| formula | case | functional | remark | result |
|---|---|---|---|---|
| ML PtS2 atop polar ML CuBiP2S6 | cells: √3×√3 on 1×1, rotation: 30°, strained to fit: polar layer, its dipole: toward PtS2, its contact side: with Cu | optB86b-vdW | not checked against measurements | ΔEC (PtS2 − polar layer) -0.792 eV; vacuum-aligned CBM of PtS2 (vacuum reference below the polar layer) -4.845 eV |
| monolayer PtSe2 on a polar monolayer of α-In2Se3-type In2Te3 | 2×2 on √3×√3 cells, rotated by 30°, the polar layer strained to fit, the polar layer's dipole away from PtSe2, which lies on its sixfold side | HSE06 on r2SCAN+rVV10 geometries | not checked against measurements | ΔEC (PtSe2 − polar layer) 0.550 eV; vacuum-aligned CBM of PtSe2 (vacuum reference below the polar layer) -3.079 eV |